DFT results

Compound  Symmetry  Case  Theory  Remark  Lowest optical phonon at the zone centre (negative if imaginary) [cm⁻¹]
Cs2PtP2  Cmcm  -  PET-OMAD-S (machine-learned potential)  -  39.96
ZrTaAg  No. 129  -  EAM (force field)  -  72.49
TiFe4Pd  No. 216  -  DFT-r2SCAN  doubtful  130.8
CrB  Cmcm  +2.4% shear strain between [100] and [010]  DFT-PBEsol  -  285.0